First-principles data

ordered Cd0.6Zn0.4Se (R3m), +1% biaxial strain in the (11-20) plane; SevenNet-0 (machine-learned potential); E(ε) − E(0): 1.298 meV atom⁻¹; direction-averaged in-plane stress σ_ip (positive for tension): 0.755 GPa
AgInTe2 (P-4m2), +3.6% shear strain between [001] and [110]; GGA-PBEsol; E(ε) − E(0): 2.587 meV atom⁻¹; shearing stress: 0.701 GPa
SrZrO3 (Cmcm), -0.75% biaxial strain in the (001) plane; rigid-ion Morse (force field); E(ε) − E(0): 1.602 meV atom⁻¹; direction-averaged in-plane stress σ_ip (positive for tension): -2.457 GPa
Si2GeSn (Cm), +3.6% shear strain between [010] and [100]; GFN1-xTB (tight binding) (remark: doubtful: the cells may differ in a second way, such as a distortion that only some of them made, so their differences needn't come from the stated change); E(ε) − E(0): 1.721 meV atom⁻¹; shearing stress: 0.806 GPa
Cu2ZnO4 (I41/amd), -1.5% biaxial strain in the (100) plane; GGA-PBEsol; E(ε) − E(0): 3.307 meV atom⁻¹; direction-averaged in-plane stress σ_ip (positive for tension): -2.925 GPa
ordered Hf0.5Ti0.5Si2 (Amm2), -1.5% uniaxial strain along [001]; GGA-PBE; E(ε) − E(0): 1.735 meV atom⁻¹; stress along the uniaxial loading direction (positive for tension): -2.306 GPa
LaLuO3 (P3m1), -0.75% biaxial strain in the (0001) plane; GGA-PBEsol; E(ε) − E(0): 1.506 meV atom⁻¹; direction-averaged in-plane stress σ_ip (positive for tension): -2.143 GPa
Sc4InAlN6 (C2/m), -2% uniaxial strain along [001]; GGA-PBE; E(ε) − E(0): 5.149 meV atom⁻¹; stress along the uniaxial loading direction (positive for tension): -7.414 GPa
TaSiC2 (P63mc), +1.8% shear strain between [1-100] and [11-20]; MACE-MPA-0 (machine-learned potential); E(ε) − E(0): 0.952 meV atom⁻¹; shearing stress: 1.354 GPa
rock-salt ScN (Fm-3m), +2% biaxial strain in the (001) plane, other dimensions held; GGA-PBEsol; E(ε) − E(0): 13.78 meV atom⁻¹; direction-averaged in-plane stress σ_ip (positive for tension): 9.328 GPa
InGaAlN3 (Cmc21), +1% biaxial strain in the (010) plane; CHGNet 0.3.0 (machine-learned potential); E(ε) − E(0): 1.629 meV atom⁻¹; direction-averaged in-plane stress σ_ip (positive for tension): 2.123 GPa
Pb2SeTe (R-3m), +0.5% biaxial strain in the (0001) plane; PET-OMat-S (machine-learned potential); E(ε) − E(0): 0.226 meV atom⁻¹; direction-averaged in-plane stress σ_ip (positive for tension): 0.236 GPa